Task: estimate the rev-vdW-DF2 result for the band of the Si-O stretch of OH bonded to Si (mixed with the motion of the slab's own bonds; the lower in wavenumber of 2 such; 4 modes per cell) at the reacting site before the step O-H* + SiMe2(NMe2)2 → O-SiMe(NMe2)2* + CH4 on amorphous SiO₂ with 4.1 OH/nm² (computational cell 1.5 nm² in area) (remark: not checked against measurements; one small patch, and a learned potential made the glass).
Answer: IIR per cell (E ⊥ surface) 250 km/mol